{"compound": "In4NiCa", "space_group": "No. 63", "method": "r2SCAN + spin-orbit coupling", "remark": "not checked against measurements", "product of bulk resistivity and electron mean free path for current along a, with constant mean free path [×10⁻¹⁶ Ω m²]": 12.4, "ρλ along the b axis at constant λ [×10⁻¹⁶ Ω m²]": 22.0, "ρλ along the c axis at constant λ [×10⁻¹⁶ Ω m²]": 17.4, "product of bulk resistivity and electron mean free path, averaged over current directions, with constant mean free path [×10⁻¹⁶ Ω m²]": 16.3}
{"compound": "OsHfGe", "space_group": "No. 189", "method": "RPBE", "remark": "not checked against measurements; the phonons aren't converged; the lattice has imaginary phonons at 295 K in one or more functionals", "product of bulk resistivity and electron mean free path for current along a, with constant mean free path [×10⁻¹⁶ Ω m²]": 40.2, "ρλ along the c axis at constant λ [×10⁻¹⁶ Ω m²]": 7.54, "product of bulk resistivity and electron mean free path, averaged over current directions, with constant mean free path [×10⁻¹⁶ Ω m²]": 16.4}